Simulation summary

| Compound | Symmetry | Case | Method | Remark | Result |
|---|---|---|---|---|---|
| RbKBi₂F₈ (rubidium potassium bismuth fluoride) | C2/m, monoclinic | - | BEEF-vdW | doubtful | harmonic mean of the directional hole effective masses 4.095 m_0 |
| FeNi₅ intermetallic | Cmmm, orthorhombic | on the lattice of PdNi5 | MACE-MPA-0 (machine-learned potential) | - | lowest zone-centre optic mode frequency (negative when imaginary) 144.9 1/cm |
| Pd₅Zn intermetallic | P6̄2m, hexagonal | - | PBEsol | - | calculated band gap 0.0 eV |
| CdBe₄S₂Se₃ | Imm2, orthorhombic | +3% uniaxial strain along [010] | LDA | - | elastic strain energy 5.373 meV per atom; uniaxial stress σ (positive in tension) 3.342 GPa |
| BeCdSi2As4 | I-4 | -0.75% uniaxial strain along [001] | HSE06 | - | volume 21 Å³/atom |
| orthorhombic perovskite magnesium titanate | - | - | r2SCAN | - | lowest zone-centre optic mode frequency (negative when imaginary) -144.1 1/cm |
| Cu₂In intermetallic | C2/c, monoclinic | +1.2% biaxial strain in the (010) plane | PBEsol | - | density of electronic states g(E) within roughly 0.2 eV on either side of the Fermi level 0.281 states/eV per atom; elastic strain energy 2.142 meV per atom; average in-plane normal stress (+ tensile, − compressive) 1.733 GPa |
| ZnCd₃Te₄ (zinc cadmium telluride) | P3m1, trigonal | - | TM | - | formation energy per atom -0.3 eV atom⁻¹ |
| MgV2F6 | C2/m | - | r²SCAN+D3(BJ) | not the ground state | volume 12 Å³/atom |
| SrAg₂SiS₃Se | P1, triclinic | - | PET-OMAD-S (machine-learned potential) | without LO-TO splitting | highest optical phonon frequency at Γ 502 1/cm |
| MgI2 | R-3m | - | rVV10 | without LO-TO splitting | highest optical phonon frequency at Γ 248 1/cm |
| ZnZrNi₂ intermetallic | P4/mmm, tetragonal | on the lattice of MgZrNi2 | SevenNet-l3i5 (machine-learned potential) | - | lowest zone-centre optic mode frequency (negative when imaginary) 85.08 1/cm |